Simulation summary

## orthorhombic SrCu2O3 in Cmmm, Br_O (6-fold site), 1 in 18
LDA+U results
density of states within about 0.4 eV of the Fermi level: 0.313 states/eV per atom

## trigonal PtPd3Te8 in P-3m1, S_Te (site 4 of 4), 12.5% S
r2SCAN results
density of states within about 0.4 eV of the Fermi level: 0.433 states/eV per atom

## orthorhombic Ni4Cu3Al7 in Amm2, Zn_Ni (site 3 of 4), 12.5% Zn
HSEsol results
density of states within about 0.4 eV of the Fermi level: 0.200 states/eV per atom

## monoclinic Al2AsSb in Cm, P_Sb (site 2 of 3), 1 in 8
HISS results
density of states within about 0.4 eV of the Fermi level: 0.209 states/eV per atom

## tetragonal ScCuGa2 in P4/mmm
BEEF-vdW results
density of states within about 0.4 eV of the Fermi level: 0.511 states/eV per atom

## tetragonal W3MoCu2Al10 in P4/mmm, neutral V_W (next to 8 Al and 4 Cu), 32-atom cell
r2SCAN results
density of states within about 0.4 eV of the Fermi level: 0.207 states/eV per atom

## TaRu2RhAl2 in P4mm, neutral Rh-on-Al antisite (next to 5 Al, 4 Rh, 4 Ru and 1 Ta), 48-atom cell
r2SCAN results
density of states within about 0.4 eV of the Fermi level: 0.540 states/eV per atom

## tetragonal Mg3Pt12Ag in P4/mmm, neutral N_i, 32-atom cell
PBEsol results
density of states within about 0.4 eV of the Fermi level: 0.712 states/eV per atom

## PdMoP2 in P63/mmc, neutral P-on-Pd antisite, 32-atom cell
mBEEF results
density of states within about 0.4 eV of the Fermi level: 0.361 states/eV per atom

## MoN in P31c, Mg substituting for Mo (site 1 of 2), 1 in 24
HSE06 results
remark: doubtful: the cells may differ in a second way, such as a distortion that only some of them made, so their differences needn't come from the stated change
density of states within about 0.4 eV of the Fermi level: 0.268 states/eV per atom

## triclinic Y6As2PS3 in P-1, neutral V_Y (next to 3 As and 3 S), 36-atom cell
LDA results
density of states within about 0.4 eV of the Fermi level: 0.268 states/eV per atom

## monoclinic Sc8As3Se4 in C2/m
LDA results
density of states within about 0.4 eV of the Fermi level: 0.500 states/eV per atom

## monoclinic Pb3Sn2HgTe6 in Pm, Sb_Te (next to 5 Pb and 1 Sn), 1 in 12
BLYP results
remark: doubtful: the cells may differ in a second way, such as a distortion that only some of them made, so their differences needn't come from the stated change
density of states within about 0.4 eV of the Fermi level: 0.349 states/eV per atom

## Hf2RhAl3 in R-3m, Ni substituting for Rh, 1 in 4
PBEsol results
density of states within about 0.4 eV of the Fermi level: 0.768 states/eV per atom

## cubic ScNi2Sb in Fm-3m
PBEsol results
density of states within about 0.4 eV of the Fermi level: 0.479 states/eV per atom

## trigonal Ta3Nb5C6Si2 in P3m1, W_Ta (site 3 of 3), 11.1% W
HSE06 results
remark: doubtful
density of states within about 0.4 eV of the Fermi level: 0.309 states/eV per atom

## WMoSi3C5 in R3m, Ge substituting for C (next to 1 Mo and 3 Si), 1 in 20
r2SCAN results
remark: doubtful: the average over energy may be far from the value at the Fermi level itself, and can even change the other way
density of states within about 0.4 eV of the Fermi level: 0.361 states/eV per atom

## hexagonal V4C2PS in P-6m2
LDA results
density of states within about 0.4 eV of the Fermi level: 0.613 states/eV per atom

## monoclinic La6CuSe5 in C2/m
PBEsol results
density of states within about 0.4 eV of the Fermi level: 0.636 states/eV per atom

## Fe2CoGe in F-43m, Zr substituting for Co, 1 in 8
LDA results
density of states within about 0.4 eV of the Fermi level: 0.835 states/eV per atom
spin polarisation near the Fermi level: -27.04 %
largest spin moment on one atom: 2.580 μB

## Pt5InGe in P4/mmm
r2SCAN results
density of states within about 0.4 eV of the Fermi level: 0.427 states/eV per atom

## trigonal Hf2Pd3In in P-3m1
PBEsol results
density of states within about 0.4 eV of the Fermi level: 0.634 states/eV per atom

## eta-Ti3Cu3O
r2SCAN+rVV10 results
density of states within about 0.4 eV of the Fermi level: 0.856 states/eV per atom

## tetragonal Nb3Si2 in P4/mbm, Sr_Nb (6-fold site), 1 in 18
HSE06 results
density of states within about 0.4 eV of the Fermi level: 0.386 states/eV per atom